DFT results

| Crystal | Space group | Case | Theory | Remark | Result |
|---|---|---|---|---|---|
| HfZr₃O₈ | I4̄2m | -1.2% biaxial strain in the (001) plane | PBE | - | strain energy per atom 5.618 meV atom⁻¹; average in-plane normal stress (+ tensile, − compressive) -6.646 GPa |
| SnSi2Ge3 | Imm2 | -1.2% biaxial strain in the (001) plane | GFN1-xTB (tight binding) | - | strain energy per atom 2.290 meV atom⁻¹; average in-plane normal stress (+ tensile, − compressive) -1.262 GPa |
| zinc blende AlAs | - | -4.5% biaxial strain in the (110) plane | LDA | - | strain energy per atom 44.89 meV atom⁻¹; average in-plane normal stress (+ tensile, − compressive) -7.269 GPa |
| GaS | - | atomically thin sheet, +2.4% biaxial strain in its plane | r2SCAN+D4 | - | strain energy per atom 10.31 meV atom⁻¹; avg. in-plane σ2D (tension > 0) 2.478 N/m |
| B2 CoAl | - | +2.25% uniaxial strain along [001] | MEAM (force field) | - | strain energy per atom 3.542 meV atom⁻¹; uniaxial normal stress (compression negative) 4.217 GPa |
| Cd₈SSeTe₆ | Pmm2 | -1% biaxial strain in the (100) plane | Stillinger-Weber (force field) | - | strain energy per atom 1.708 meV atom⁻¹; average in-plane normal stress (+ tensile, − compressive) -0.850 GPa |
| SnGe | Pmma | +2.25% shear strain between [100] and [010] | PBE | - | strain energy per atom 0.959 meV atom⁻¹; shear stress σs 0.445 GPa |
| La₂LuAlO₆ | C2/m | -3.6% uniaxial strain along [010] | PBEsol | - | strain energy per atom 11.96 meV atom⁻¹; uniaxial normal stress (compression negative) -8.353 GPa |
| LaYNb₂O₈ | C2 | -1% uniaxial strain along [010] | r2SCAN+rVV10 | - | strain energy per atom 0.699 meV atom⁻¹; uniaxial normal stress (compression negative) -1.726 GPa |
| Fe3CoNi8 | Pmmm | -2.25% biaxial strain in the (100) plane, other dimensions held | EAM (force field) | - | strain energy per atom 12.68 meV atom⁻¹; average in-plane normal stress (+ tensile, − compressive) -8.594 GPa |
| Sb₄S₃Se₃ | - | atomically thin sheet, +1% biaxial strain in its plane | PBE | - | strain energy per atom 0.568 meV atom⁻¹; avg. in-plane σ2D (tension > 0) 0.378 N/m |
| CaMgNH | I4₁md | +0.75% biaxial strain in the (100) plane | PET-OMAD-S+D3(BJ) (machine-learned potential) | - | strain energy per atom 0.659 meV atom⁻¹; average in-plane normal stress (+ tensile, − compressive) 1.107 GPa |
| TlSbO₂ | P4mm | -1.5% biaxial strain in the (001) plane | PBE+D3(BJ) | - | strain energy per atom 4.430 meV atom⁻¹; average in-plane normal stress (+ tensile, − compressive) -2.449 GPa |
| Cd₂Zn₆S₇Se | P3m1 | +1.6% biaxial strain in the (0001) plane | PET-OMAD-S (machine-learned potential) | - | strain energy per atom 4.247 meV atom⁻¹; average in-plane normal stress (+ tensile, − compressive) 1.985 GPa |
| wurtzite MgO | P63mc | +1.5% biaxial strain in the (11-20) plane | MACE-MPA-0 (machine-learned potential) | - | strain energy per atom 3.033 meV atom⁻¹; average in-plane normal stress (+ tensile, − compressive) 2.702 GPa |
| SnGe₃ | P6₃mc | +1% biaxial strain in the (0001) plane | PBE | - | strain energy per atom 1.868 meV atom⁻¹; average in-plane normal stress (+ tensile, − compressive) 1.147 GPa |
| CdInAlO4 | Imma | -1.2% biaxial strain in the (001) plane | PET-OMat-S (machine-learned potential) | - | strain energy per atom 1.860 meV atom⁻¹; average in-plane normal stress (+ tensile, − compressive) -1.966 GPa |
| BaSrZr₂O₆ | Imm2 | +2.4% uniaxial strain along [001] | rigid-ion Morse (force field) | - | strain energy per atom 5.810 meV atom⁻¹; uniaxial normal stress (compression negative) 5.360 GPa |
| WMoO6 | P21 | +2.25% shear strain between [100] and [010] | PBEsol | - | strain energy per atom 1.169 meV atom⁻¹; shear stress σs 1.265 GPa |
| Ba₂TiSnO₆ | Amm2 | +2.4% uniaxial strain along [100] | rigid-ion Morse (force field) | doubtful | strain energy per atom 4.031 meV atom⁻¹; uniaxial normal stress (compression negative) 3.888 GPa |
| Ge₃Si | R3m | -3% biaxial strain in the (10-10) plane | GFN1-xTB (tight binding) | - | strain energy per atom 19.02 meV atom⁻¹; average in-plane normal stress (+ tensile, − compressive) -4.292 GPa |
| wurtzite BeO | - | +1.6% uniaxial strain along [0001], other dimensions held | Tersoff (force field) | - | strain energy per atom 2.900 meV atom⁻¹; uniaxial normal stress (compression negative) 7.745 GPa |
| SrTi2B2O7 | R32 | +3% uniaxial strain along [11-20], other dimensions held | PET-OMat-S (machine-learned potential) | - | strain energy per atom 5.302 meV atom⁻¹; uniaxial normal stress (compression negative) 3.426 GPa |
| α-CuAlCl₄ | - | +1% uniaxial strain along [001], other dimensions held | MACE-MPA-0+D3(BJ) (machine-learned potential) | - | strain energy per atom 0.199 meV atom⁻¹; uniaxial normal stress (compression negative) 0.258 GPa |